First-principles data

crystal; space group; theory; formation energy [eV per atom]; expt.
PtHf6C4; C2/m; DFT (r2SCAN); -0.74; -
ZrZn2O4; C2/m; DFT (r2SCAN); -2.46; -
Ba2PdZn; Amm2; r²SCAN+rVV10; -0.40; -
Ca2SrSi2As4; C2/c; DFT (r2SCAN); -0.98; -
PbBrF; P4/nmm; DFT (r2SCAN); -1.86; -
hafnium lead carbide MAX phase; -; r²SCAN+rVV10; -0.76; -
Cu2CdO4; I41/a; r²SCANh; -0.82; -
Bi3Sr5O; I4/mcm; r²SCAN+rVV10; -1.56; -
BaHfS3; P63/mmc; r²SCAN+rVV10; -2.10; -
Pd2InO4; I41/a; DFT (r2SCAN); -1.02; -
Cs2N2F; C2/m; DFT (r2SCAN); -1.26; -
potassium tetrabromoindate; Pnna; r²SCANh; -1.40; -
Pd4Ca3Ge4; Immm; DFT (r2SCAN); -0.74; -
La5S4Br; R-3m; rev-vdW-DF2; -2.10; -
zinc tin nitride; P3m1; hybrid DFT (HSE06); 0.17; -
In2SbTe; P4/mmm; DFT (r2SCAN); -0.25; -
SnMo2O8; P2/c; hybrid DFT (HSE06); -1.76; -
BiLaCaSrO6; Pc; hybrid DFT (HSE06); -2.45; -
Ti5Ir; Cmmm; DFT (r2SCAN); -0.36; -
GeV3O9; P4212; r²SCAN+U; -2.17; -
TiKPSe5; C2/m; r²SCAN+rVV10; -0.89; -
ZnSr2Li2; Immm; r²SCAN+rVV10; -0.02; -
C15b Ni4MgY; -; DFT (r2SCAN); -0.34; -
Tm2Ta2C3; C2/m; DFT (r2SCAN); -0.69; -
Sb4Te3; R-3m; rev-vdW-DF2; -0.08; -
LiCoAlF6; P42nm; r²SCAN+U; -3.23; -
SnCd2GeAs4; I-4; DFT (r2SCAN); -0.17; -
dysprosium oxysulfate; C2/c; DFT (r2SCAN); -2.98; -
Sc5GaTe4; I4/m; r²SCAN+rVV10; -1.21; -
Ag2BaF4; I4_1/a; DFT (r2SCAN); -2.41; -
InCu2BS4; I-42m; DFT (r2SCAN); -0.52; -
tantalum disulfide; P6_3mc; vdW-DF3-opt2; -1.14; TaS2 (phase not stated): formation enthalpy = -1.22 eV/atom (298 K)